First-principles data

Cs16Ag7In8BrCl48 in I4/mmm
functional: HSEsol
average volume per atom: 28.7 A^3/atom

TiAs2O5 in P21/c
functional: HSE06
calculated minimum direct band gap: 4.68 eV
ρ$_{calc}$: 2.70 g cm⁻³

Zn$_5$Al$_3$CrTa$_3$N$_{12}$ in Pc, no. 7
functional: r²SCAN
E$_{form}$: -0.91 eV per atom

Zn$_4$P$_6$ON$_{12}$ in I$\bar{4}$3m, no. 217, Al dopant on a Zn site (Al$_\text{Zn}$)
functional: the study of a defect in HSE06 (with r2SCAN's lattice and size correction)
defect acceptor charge transition level (CTL) relative to E$_V$ from the HSE06 hybrid functional: 3.82 eV
HSE06 depth of the defect's deepest level from the nearer band edge: 0.81 eV
HSE06 depth of the Al donor level below the CBM: 0.81 eV

MoO$_3$ (molybdenum trioxide) in P6$_3$/m, no. 176
functional: r2SCAN+U+rVV10
weighted surface energy of the Wulff shape: 0.40 J/m^2
proportion of the equilibrium particle surface occupied by the dominant facet type: 59 %
flatness of the crystal's equilibrium form: 1
Wulff shape elongation: 1.62
particle sphericity from the Wulff construction: 0.91
5 nm particle formation energy: -1.775 eV per atom

Co$_4$B$_6$O$_{13}$ in I$\bar{4}$3m, no. 217
functional: HSE06
total magnetic moment per atom: 0.00 μ_B/atom

Lu$_2$Ni$_2$O$_7$ in Imma, no. 74
functional: r2SCAN+U
surface oxygen vacancy formation energy: 1.26 eV

Ag$_2$MoO$_4$ (silver molybdate) in Fd$\bar{3}$m, no. 227
functional: r2SCAN+U
shear modulus G: 11 GPa
Young's modulus (Y): 32 GPa